r2SCAN shifted to the HSE06 gap predicts that ScGeSbO6 (P42nm) has a long-wavelength index of refraction of 1.96, an ion-clamped dielectric constant of 3.86, a n at 589 nm of 2.00, a long-wavelength Δn of 0.097, a Δn at 589 nm of 0.100 and a ν_d of 40.

r2SCAN gives IrPt2Sn4 (R-3m) a bandwidth of hyperbolic dispersion of 0.00 eV and an average interband ε₂ between 800 and 2500 nm of 25.

r2SCAN gives Ti5Zn4Ga (P4/mmm) a magnetization M of 0.27 Bohr magnetons per atom.

r2SCAN gives MgAg4Sn (C2/m) an incompressibility of 82 GPa.